DFT results

formula  symmetry  theory  remark  ΔH_mix relative to KNaPbN2 (P-4m2) and KNaPbP2 (P-4m2) [meV/atom]
K2Na2Pb2P3N  Fmm2  DFT-PBEsol  doubtful: it includes the strain energy of another functional's geometry  13.71